First-principles data

HgCu$_{2}$SiTe$_{3}$Se(001) slab (Cm) by r²SCAN -> surface energy 0.30 J/m2
PdAsSe(100) slab (P2$_{1}$3) by r2SCAN+rVV10 -> surface energy 0.69 J/m2
AlGaBeTe$_{4}$ (I-4) by r²SCAN -> lattice thermal conductivity along a at 300 K by the Boltzmann equation in r2SCAN 8.27 W/(m K), lattice thermal conductivity along b at 300 K by the Boltzmann equation in r2SCAN 8.27 W/(m K), lattice thermal conductivity along c at 300 K by the Boltzmann equation in r2SCAN 8.74 W/(m K), free path beyond which half of the heat is carried at 300 K by the Boltzmann equation in r2SCAN 93.0 nm, mean lattice thermal conductivity with one isotope of each element at 300 K by the Boltzmann equation in r2SCAN 8.95 W/(m K), share of the heat-carrying phonons' scattering that is by four-phonon collisions at 300 K by the Boltzmann equation in r2SCAN 7.7 %
Ga$_{2}$Cu$_{2}$Te$_{3}$Se (C2) by r2SCAN+rVV10 -> net magnetic moment 0.00 μB/atom
GaZnHf (P-6m2) by r2SCAN, with independent particles -> film's extinction coefficient k at 365 nm 2.54, film's refractive index n at 365 nm 3.50
GeSiTe$_{3}$ (P-31m) by Meep, on r2SCAN -> wire-grid extinction ratio at 193 nm 15.6 dB, wire-grid transmittance at 193 nm 31 %
WTaSi$_{4}$ (P4/mmm) by r²SCAN -> volume 13.9 Å³/atom
In$_{2}$Zn$_{5}$Te$_{8}$ (C2) by r2SCAN+rVV10 -> volume 30.6 Å³/atom